At the DFT (r2SCAN) level, KLiO (Pnma) shows an electron effective mass of 0.49 m_e.
According to r2SCAN+rVV10, K2Li2Te4Th (C2/m, no. 12) has an electron effective mass of 0.69 m_e.
According to r2SCAN+rVV10, H2ILa (P-3m1, no. 164) has an electron effective mass of 1.10 m_e.
At the r2SCAN+rVV10 level, CdCs4P2 (R-3m, no. 166) shows an electron effective mass of 0.31 m_e.
At the DFT (r2SCAN) level, disilver dichromate (P-1, no. 2) shows an electron effective mass of 5.10 m_e.
According to DFT (r2SCAN), Ge7Re4 (P-4c2, no. 116) has an electron effective mass of 1.70 m_e.
At the DFT (r2SCAN) level, thorite (thorium(IV) silicate) shows an electron effective mass of 3.50 m_e.
At the r2SCAN+rVV10 level, CsGeRbS2Se (C2/m, no. 12) shows an electron effective mass of 1.50 m_e.
At the DFT (r2SCAN) level, B5BaKO9 (P21/c, no. 14) shows an electron effective mass of 0.70 m_e.
According to DFT (r2SCAN), AgO8P2Rb3 (P-1, no. 2) has an electron effective mass of 14.00 m_e.
At the DFT (r2SCAN) level, F7HfTm (P21, no. 4) shows an electron effective mass of 2.50 m_e.
At the DFT (r2SCAN) level, BaMg2O3 (Immm, no. 71) shows an electron effective mass of 0.57 m_e.
According to r2SCAN+rVV10, C8H6ClNO2 (P212121, no. 19) has an electron effective mass of 7.50 m_e.
At the r2SCAN+rVV10 level, SrBi2O4 (C2/m) shows an electron effective mass of 0.49 m_e.
At the r2SCAN+rVV10 level, C10H23N2O2PS2 (P-1) shows an electron effective mass of 9.60 m_e.
According to DFT (r2SCAN), CeCu2Na2S4 (C2/m, no. 12) has an electron effective mass of 22.00 m_e.
At the r2SCAN+rVV10 level, Tl2HfCl6 (Fm-3m) shows an electron effective mass of 2.10 m_e.
According to r2SCAN+rVV10, BaCa4Se5 (C2/m, no. 12) has an electron effective mass of 0.41 m_e.
At the r2SCAN+U level, MgO8Sc2V2 (C2, no. 5) shows an electron effective mass of 6.90 m_e.
According to r2SCAN+rVV10, C6H9N5O4 (P-1, no. 2) has an electron effective mass of 5.30 m_e.
At the r2SCAN+U level, Ca3MnO6Zn (R-3c, no. 167) shows an electron effective mass of 5.10 m_e.
At the DFT (r2SCAN) level, Ca2HfO4 (Pbca, no. 61) shows an electron effective mass of 0.96 m_e.
At the r2SCAN+rVV10 level, La2Cl3 (C2/m) shows an electron effective mass of 2.40 m_e.
According to r2SCAN+rVV10, CeRb2Se4Y (P2/m, no. 10) has an electron effective mass of 1.50 m_e.
At the r2SCAN+rVV10 level, AgBiCl5K (C2/c, no. 15) shows an electron effective mass of 1.10 m_e.
At the r2SCAN+rVV10 level, CsLiPaSe3 (Cmcm, no. 63) shows an electron effective mass of 7.90 m_e.
According to r2SCAN+U, Co4LaO12Sr3 (Pm, no. 6) has an electron effective mass of 33.00 m_e.
At the r2SCAN+U+rVV10 level, Br6CaMnRb2 (R-3, no. 148) shows an electron effective mass of 6.50 m_e.
According to DFT (r2SCAN), CeNPZn (R-3m, no. 166) has an electron effective mass of 4.40 m_e.
According to DFT (r2SCAN), CsMoO6V (P3, no. 143) has an electron effective mass of 3.20 m_e.
According to DFT (r2SCAN), Ag4P8Si (I41/a, no. 88) has an electron effective mass of 0.37 m_e.
At the r2SCAN+rVV10 level, CdCl5Cs3 (I4/mcm, no. 140) shows an electron effective mass of 0.57 m_e.